## P vacancy near the pseudomorphic In₀.₅Ga₀.₅As/InP(001) interface, 5.2 Å from interface 1 on the InP side, site with 4 In neighbors
hybrid DFT (HSE06) results
remark: one site in one model; one charge is only metastable; this method missed its lab check; includes rebonding
vertical CTL from q = +1 to q = 0 with respect to the In₀.₅Ga₀.₅As VBM: 1.11 eV
E_rel (q: +1 → 0, after the vertical transition): 0.42 eV
vertical CTL from q = 0 to q = +1 with respect to the In₀.₅Ga₀.₅As VBM: 0.36 eV
E_rel (q: 0 → +1, after the vertical transition): 0.33 eV
mass-weighted structural difference between the equilibrium geometries in charge states +1 and 0: 7.4 amu^½ Å

## V_Ga near the interface of Al₂O₃ with the As-terminated (001) face of In₀.₅Ga₀.₅As, depth 5.4 Å in In₀.₅Ga₀.₅As from interface 2, the lower (001) In₀.₅Ga₀.₅As face, As-terminated, in contact with Al₂O₃, bonded to 4 As
hybrid DFT (HSE06) results
remark: one site in one model; one charge is only metastable; the defect moves or rebonds away from this site; includes a wider rearrangement of the stack; this method missed its lab check; includes rebonding
vertical CTL from q = -2 to q = -1 with respect to the In₀.₅Ga₀.₅As VBM: 0.04 eV
E_rel (q: -2 → -1, after the vertical transition): 0.85 eV
mass-weighted structural difference between the equilibrium geometries in charge states -1 and -2: 34.1 amu^½ Å